hybrid DFT (HSE06) gives N on O's site next to interstitial F in monoclinic ZrO2 [P21/c] (charge -1, spin 1/2, on the O site with 3 Zr at a mean 2.09 Å, about C1 symmetry, nucleus: Zr with 7 O at 2.05 to 2.29 Å, 4.4 Å from the atom with the most spin) (remark: this charge is never the stable one; the isotropic part is numerically unsure by about 3 MHz; the isotropic part lacks core polarization) an isotropic component of the ⁹¹Zr hyperfine tensor of -5.17 MHz.
PBEsol on HSE06 geometries predicts that the complex formed by a C atom occupying an O lattice site and a Sc atom occupying a Hf lattice site (C_O–Sc_Hf) in hafnium zirconate [Pc] (polar orthorhombic phase, Hf and Zr in alternate (001) planes, charge +2, spin 1/2, on the O site with 1 Hf and 2 Zr at a mean 2.11 Å, about C1 symmetry, nucleus: Zr with 6 O at 2.02 to 2.35 Å and 1 C at 2.22 Å, 2.22 Å from the atom with the most spin) (remark: the isotropic part is numerically unsure by about 3 MHz; the isotropic part lacks core polarization) has an isotropic component of the ⁹¹Zr hyperfine tensor of 5.63 MHz.